Simulation summary

crystal & case & functional & remark & result \\
\hline
clean Si(001)-(2×1) surface & reaction SiCl2(g) → SiCl2* (addition to dangling bonds; the Si atom bridges the two sites) at the two atoms of one dimer (bare Ge and bare Ge), 2.36 nm² slab cell & r²SCAN+rVV10 & - & change in the product's energy relative to the separated reactants on including ZPE 0.07 eV \\
pristine W(110) & (cyclopentadienyl)trimethoxohafnium adsorbed on a full inhibitor layer of aniline (bound by aniline → C6H6N* + ½ H2; 2.0 per nm²), less one molecule per cell,, surface cell area 1.48 nm², p = 10 Pa & transition-state theory on rev-vdW-DF2//r²SCAN+rVV10 & not checked against measurements; with estimated vibrations & log10 θ$_{mol}$,eq (fractional, non-reactive) at 250 °C 0.0 \\